First-principles data

Calculations on Cs2Ge2O3 (space group R-3m) with r²SCAN+rVV10 yield a formation energy from the elements of -1.6 eV atom⁻¹. Calculations on TiHoSi (space group P4/nmm) (no spin) with r2SCAN yield a formation energy from the elements of -0.7 eV atom⁻¹. With PBE, we obtain for Os4Ta5 (space group C2/m) a formation energy from the elements of -0.2 eV atom⁻¹. Calculations on HfNBr (space group P4/nmm) with r²SCAN+rVV10 yield a formation energy from the elements of -1.8 eV atom⁻¹. With HSE06, we obtain for NbBiBa2O6 (space group R-3) a formation energy from the elements of -2.5 eV atom⁻¹. With r²SCAN+rVV10, we obtain for Zr3Te2S4 (space group P3m1) a formation energy from the elements of -1.5 eV atom⁻¹. Calculations on WSr2O5 (space group P21/m) with r2SCAN yield a formation energy from the elements of -2.9 eV atom⁻¹. With r2SCAN, we obtain for Ho4Ba3O9 (space group R32) a formation energy from the elements of -3.5 eV atom⁻¹. Calculations on Ni2NaKF6 (space group Pmc21) with r2SCAN yield a formation energy from the elements of -2.6 eV atom⁻¹. Calculations on MnNH3Te (space group P21/m) with r²SCAN+rVV10 yield a formation energy from the elements of -0.5 eV atom⁻¹. Calculations on knebelite (FeMnSiO4) with r²SCAN+U yield a formation energy from the elements of -2.4 eV atom⁻¹. Calculations on CoO (space group P42/mnm) with r²SCAN+U yield a formation energy from the elements of -1.2 eV atom⁻¹. Measurements on CoO (cubic, Fm-3m) find a formation enthalpy of -237.9 kJ/mol (298.15 K). Calculations on AuRb2Sb (space group Cmcm) with r²SCAN+rVV10 yield a formation energy from the elements of -0.6 eV atom⁻¹. Calculations on Cu2MgLa2 (space group P4/mbm) with r2SCAN yield a formation energy from the elements of -0.2 eV atom⁻¹. With r2SCAN, we obtain for Si2As2Te (space group Cmc21) a formation energy from the elements of 0.0 eV atom⁻¹. Calculations on ScMnSb2O6 (space group P-1) with r²SCAN+rVV10 yield a formation energy from the elements of -2.2 eV atom⁻¹. With r2SCAN, we obtain for Re5WB2 (space group Amm2) a formation energy from the elements of -0.2 eV atom⁻¹. Calculations on Os3CeB2 (space group P6/mmm) with r2SCAN yield a formation energy from the elements of -0.4 eV atom⁻¹. Calculations on Fe12LaB6 (space group R-3m) with r2SCAN yield a formation energy from the elements of -0.2 eV atom⁻¹. Calculations on BiC6F3 (space group P3m1) with r²SCAN+rVV10 yield a formation energy from the elements of -1.0 eV atom⁻¹. Calculations on YRbCl4 (space group P-1) with r²SCAN0 yield a formation energy from the elements of -2.6 eV atom⁻¹. Calculations on CsTl4ClF4 (space group P-1) with r²SCAN+rVV10 yield a formation energy from the elements of -1.9 eV atom⁻¹. With r2SCAN, we obtain for Co4La2Ba2O11 (space group Pmmm) a formation energy from the elements of -2.3 eV atom⁻¹. With r²SCAN+rVV10, we obtain for Bi2CaXeO4 (space group P4/mmm) a formation energy from the elements of -1.6 eV atom⁻¹.